DFT results

Sc<sub>3</sub>InO<sub>6</sub> [R-3, rhombohedral], Pb atom occupying a Sc lattice site (site 1 of 2), site fraction 1/12 by DFT-HSE06 (remark: doubtful: it includes the strain energy of another functional's geometry) → substitution energy 8.54 eV
In<sub>4</sub>SiS<sub>4</sub> [Cc, monoclinic], Mg atom occupying an In lattice site (site 3 of 4), site fraction 1/16 by DFT-HSE06 (remark: doubtful: it includes the strain energy of another functional's geometry) → substitution energy -0.68 eV